Computed values

With r²SCAN, we obtain for monoclinic RbKBi₂O₆ (C2, No. 5) a magnetic moment per atom of 0.00 Bohr magnetons per atom.

Calculations on 1.4 µm of Al3InAs4, doped to 3e16 cm⁻³ with GGA-PBEsol yield a mixing energy relative to the binary end members of 8.6 meV/atom.

With r²SCAN, we obtain for tetragonal ScNbO₄ (I4₁md, No. 109) a theoretical density of 4.70 g/cm3, a ΔE vs. competing phases of 38 meV/atom and a cohesive energy of 6.96 eV per atom.

Calculations on orthorhombic KSrFe₄P₄ (Cmmm, No. 65) with r²SCAN yield a theoretical density of 4.29 g/cm3, a ΔE vs. competing phases of 11 meV/atom, a cohesive energy of 4.11 eV per atom and an electronic density of states at the Fermi level N(EF) of 0.67 per eV per atom.

With r²SCAN, we obtain for the (0001) surface of KTh4As5 (R-3m) a specific surface energy of 0.49 J/m².

With r²SCAN, we obtain for tetragonal UAs₂ (P4/nmm, No. 129) a computed bandgap energy of 0.00 eV. Experiment gives it a band gap of 0 eV (a metal, no gap).

Calculations on the (01-12) surface of RhF3 (R-3c) (another cut) with r2SCAN+rVV10 (remark: may be polar) yield a specific surface energy of 1.51 J/m².

Calculations on cubic perovskite AgMgF₃ with r²SCAN yield a shear modulus of 44 GPa and an E of 115 GPa.